Computed values

DFT-HSE06 run on monoclinic Lu2 O6 W1 [P2/c] finished: calculated minimum vertical gap between the valence and conduction bands = 4.81 eV, density = 9.70 g/cm³, E_hull (compound itself excluded from the hull) = -13 meV per atom
a learned potential, harmonic, on a structure that the potential relaxed and DFT didn't run on Zn24Ga24PO24N23 [Cm] finished: lowest Γ-point optical phonon frequency from a machine-learned potential (negative if imaginary) = 87 cm-1, ω_max(Γ) (MLIP, no LO-TO splitting) = 750 cm-1, lowest cell-doubling zone-boundary phonon frequency (MLIP, imaginary modes shown as negative) = 73 cm-1, most negative phonon frequency (MLIP, 0 if no imaginary modes) = 0 cm-1, maximum phonon frequency (machine-learning potential) = 777 cm-1, MLIP-predicted mean phonon wavenumber = 369 cm-1
DFT-r2SCAN run on orthorhombic Co1 Sc1 Si3 [Cmmm] finished: G-modulus = 79 GPa, Young's modulus = 200 GPa
derived from HSE06, and from the study of a defect (r2SCAN, against HSE06's band edges) run on orthorhombic O3 Sr1 Zn2 [Immm], hydrogen in an interstitial position finished: formation energy of H⁺ with the Fermi level at the H donor level = 1.64 eV
r2SCANh run on CrO2 [Pnma] finished: ΔEf = -2.05 eV per atom [experiment: CrO2 (P42/mnm): formation enthalpy -598 kJ/mol (298 K)]
r2SCAN+rVV10 run on ZrSeS [P21/m] finished: density = 4.59 g/cm³, E_hull (compound itself excluded from the hull) = 2 meV per atom, crystal binding energy relative to isolated atoms = 5.60 eV per atom
DFT-r2SCAN run on spinel zinc orthostannate finished: total magnetic moment per atom = 0.00 μB per atom
HSE06+D3 run on tetragonal Cu1 Ga1 Hg2 Se4 [I-42m] finished: ΔEf = -0.42 eV per atom